Calculations on Y2CoRu3 (R-3m) with r2SCAN yield a volume dependence of the magnetic moment, ∂ln m/∂ln V of 2.35 and a B of 154 GPa.
With r2SCAN, we obtain for GdPd2Ge (Pnma) a volume dependence of the magnetic moment, ∂ln m/∂ln V of 0.01 and a B of 122 GPa.
Calculations on Ti5CuSn3 (P63/mcm) with r2SCAN yield a volume dependence of the magnetic moment, ∂ln m/∂ln V of 1.95 and a B of 119 GPa.
With r2SCAN, we obtain for V4MoPt5 (P4/mmm) a volume dependence of the magnetic moment, ∂ln m/∂ln V of 6.12 and a B of 210 GPa.
Calculations on Ba3Sr2In3 (Immm) with r2SCAN yield a volume dependence of the magnetic moment, ∂ln m/∂ln V of 0.48 and a B of 18.6 GPa.
Calculations on Y4CoRu (C2/c) with r2SCAN yield a volume dependence of the magnetic moment, ∂ln m/∂ln V of 2.72 and a B of 54.5 GPa.
With r2SCAN, we obtain for Hf2FeRu (P4/mmm) a volume dependence of the magnetic moment, ∂ln m/∂ln V of 3.52 and a B of 180 GPa.
Calculations on Ti2TaMo2 (R-3m) with r2SCAN yield a volume dependence of the magnetic moment, ∂ln m/∂ln V of 6.91 and a B of 184 GPa.
Calculations on FeNiP4 (P2/m) with r2SCAN yield a volume dependence of the magnetic moment, ∂ln m/∂ln V of 2.09 and a B of 156 GPa.
Calculations on HfTiAg (P4/nmm) with r2SCAN yield a volume dependence of the magnetic moment, ∂ln m/∂ln V of 9.71 and a B of 118 GPa.
With r2SCAN, we obtain for MnFeCo6 (Amm2) a volume dependence of the magnetic moment, ∂ln m/∂ln V of 0.42 and a B of 191 GPa.
Calculations on Sr2Rh4SnSb3 (P-4m2) with r2SCAN yield a volume dependence of the magnetic moment, ∂ln m/∂ln V of 5.11 and a B of 101 GPa.